Computed values

Q: What does DD-RSH-CAM give for a Fe dopant on a Ga site (Fe$_\text{Ga}$) in luzonite Ga$_{3}$AlAs$_{4}$ in P$\bar{4}$3m (ordered alloy)?
A: The Fe–As nearest-neighbour bond length for charge 0 is 2.47 Å, the off-center displacement of Fe (charge state 0) is 0.01 Å, the Fe–As nearest-neighbour bond length for charge -1 is 2.50 Å and the off-center displacement of Fe (charge state -1) is 0.00 Å.

Task: estimate the DFT-r2SCAN result for an In atom (bonded to 5 O; 2.94 Å from the defect) at interstitial H (charge +1; as a hydroxyl; nearest metals Zn at 2.3 Å, Zn at 2.4 Å, Zn at 2.5 Å, Ga at 2.6 Å and In at 2.9 Å) in amorphous InGaZnO$_{4}$ generated with a cooling rate of 3 K/ps (remark: such values missed their lab check, which had only other elements; a learned potential made the glass; includes a lasting rearrangement of the glass).
Answer: indium-115 quadrupolar coupling C_Q 374 MHz and asymmetry η$_{Q}$ of the quadrupole coupling tensor 0.51

Q: What does RPBE//rev-vdW-DF2 give for the reaction SiH3Cl* → SiH2Cl* + H* on Si-terminated IrSi(011) (axes b < a < c) precovered with 4.4 PF3 per nm² (1.57 nm² surface supercell)?
A: The reverse activation barrier from the separately adsorbed products is 0.50 eV and the change in apparent activation energy relative to the clean surface, both measured from the gas phase is 0.68 eV.

Task: estimate the r2SCAN ΔSCF on r2SCAN+rVV10 geometries result for an O atom (in CHO2; bonded to C, and to 2 La of the surface; accepting an H bond from O) of the adsorbed product of the step OH* + HCOOH → O2CH* + H2O on hydroxylated hexagonal La$_{2}$O$_{3}$(0001) surface at a coverage of 10.0 OH nm⁻² (surface coverage 0.83 nm⁻²) (remark: not checked against measurements; one of several forms of this termination; the surface is metastable, as it has a lower form; the product may have lower forms).
Answer: ΔBE_initial(O 1s) vs. O bonded to C in HCOOH(g) -0.92 eV

Task: estimate the rev-vdW-DF2 result for the band of the C-H stretch of CH2 bonded to C and three Ru (the lower in wavenumber of 2 such; one mode per cell) at the reacting site before the step Et* + H* → C2H6 (earlier: C2H6 dissociates at a bond to H) on adsorbate-free Ru(0001) (1.0 nm² supercell) (remark: not checked against measurements).
Answer: out-of-plane IR intensity per cell 3.8 km/mol

Q: What does r2SCAN+rVV10 give for a vacancy of O at the 180° domain wall on (010) in polar orthorhombic (Pca21) HfO2 (with the tetragonal pattern kept and the polar layers in register, at -2% biaxial strain across the polar axis, charge +2, defect at (0.25, 0.75, 0.25) of the non-polar parent's cell, 3-fold O site, one defect per 52 Å² of wall) (remark: not checked against measurements; the two domains differ here, though by symmetry they shouldn't; the periodic cell distorts the wall's potential step; the wall slides freely from some places; the wall is held partway through a step, so it depends on the defects' spacing; uncorrected for its images' field, which can attract the wall)?
A: The binding energy between defect and domain wall, E$_{b}$ > 0 for attraction is 0.808 eV.

Q: What does DFT-r2SCAN give for interstitial C in C in Fd-3m (charge +1, D2 but nearly D2d symmetry, atom: the defect's C, with 3 C as neighbours)?
A: The largest principal self-force constant with all other atoms frozen is 94.2 eV/Å², the second-largest eigenvalue of the single-atom Hessian (all other atoms frozen) is 61.2 eV/Å² and the smallest eigenvalue of the on-site force-constant matrix with all other atoms held fixed is 17.0 eV/Å².

Q: What does B3LYP-D4/C-PCM give for the first transition state of HF$_{2}$⁻-induced aqueous scission of the Si-Si bond in Si(SiH$_{3}$)(OH)$_{2}$-SiH$_{3}$, a silicon cluster model (no further explicit waters, etchant at 1 mol/L, associative path; at this point: Si-F forms)?
A: The internuclear distance of the scissile Si–Si bond to the leaving group is 2.356 Å, the imaginary frequency magnitude is 63 cm^-1, the silicon–fluorine separation along the forming bond is 2.016 Å and the angle between the incoming and leaving groups at the reaction center is 80 degrees.

Q: What does optB88-vdW//rev-vdW-DF2 give for H transfer from adsorbed HCOOH to the surface, leaving adsorbed HCOO, on Rh(211) already bearing 1.7 MeCp ligands per square nanometer (1.78 nm² surface supercell) (remark: the same calculation in rev-vdW-DF2 missed its lab check on clean surfaces' barriers; the layer has a lower arrangement that the search missed)?
A: The forward barrier E$_{a}$,fwd, referenced to the adsorbed reactant is 0.26 eV and the reverse activation barrier from the separately adsorbed products is 1.25 eV.

Q: What does DFT-r2SCAN give for missing O atom near the interface of amorphous HfO$_{2}$ with amorphous SiO$_{2}$, atomistic model 2 (1.0 angstroms inside the HfO$_{2}$ (amorphous) from interface 1) (remark: one site in one model; the same calculation in HSE06 missed its lab check)?
A: The defect level (+1/0) above E$_{V}$ of a-HfO$_{2}$ is 3.11 eV.

Task: estimate the HSE06 on r2SCAN geometries result for a Ga atom (bonded to 5 O at 1.84 to 2.21 Å) in amorphous In-Ga-Zn-O (In:Ga:Zn = 10:1:1) (melt-quench model no. 7, without defects) (remark: such values missed their lab check; a learned potential made the glass).
Answer: ⁷¹Ga quadrupole coupling constant (C_Q) 19.7 MHz

Q: What does PBE0-D3(BJ)//ωB97X-D3(BJ) give for an intermediate complex in the ligand exchange WBr5 + BCl3 → WBr4Cl + BBrCl2 in the gas phase (2S+1 = 2, both reacting bonds (old and new) present) (remark: not checked against measurements; strong spin-orbit coupling is left out)?
A: The ΔH(298 K) relative to separated reactants is -6.6 kJ/mol.